Computed values

transition-state theory on RPBE//r2SCAN+rVV10 predicts that the reaction SiCl3* → SiCl2* + Cl* (decomposition of an adsorbed fragment; the group's Cl moves to a surface Ge atom that is two bonds from its site, and its Si atom bonds to a surface Ge atom that is two bonds from its site) at the two atoms of one dimer (Ge-SiCl3 and Ge-Cl) on (001)-(2×1) surface of Ge, clean away from the reaction site (2.56 nm² cell) (remark: r2SCAN+rVV10 missed its lab check on barriers; a state with two lone dangling bonds may have a lower, spin-polarized form; the saddle may be that of another motion; this method's largest rise lies between other states) has a base-10 logarithm of the barrier-crossing rate constant in s⁻¹ at 300 °C of 3.3, a base-10 logarithm of the barrier-crossing rate constant in s⁻¹ at 400 °C of 4.7 and a base-10 logarithm of the barrier-crossing rate constant in s⁻¹ at 500 °C of 5.8.
transition-state theory with Eckart tunneling on PBE0-D3(BJ)//ωB97X-D3(BJ) gives the gas-phase protolysis Rh(CH2CHCH2)3 + CH3C(O)OH → Rh(CH2CHCH2)2(CH3C(O)O) + CH3CHCH2 (remark: the same calculation in ωB97M-V missed its lab check on rates; part of the path wasn't followed, so the barrier may be higher) a log₁₀ of the rate coefficient in cm³ molecule⁻¹ s⁻¹ at 100 °C in the high-pressure limit of -22.2, a log₁₀ of the rate coefficient in cm³ molecule⁻¹ s⁻¹ at 200 °C in the high-pressure limit of -20.9, a log₁₀ of the rate coefficient in cm³ molecule⁻¹ s⁻¹ at 300 °C in the high-pressure limit of -19.9 and a log₁₀ of the rate coefficient in cm³ molecule⁻¹ s⁻¹ at 400 °C in the high-pressure limit of -19.2.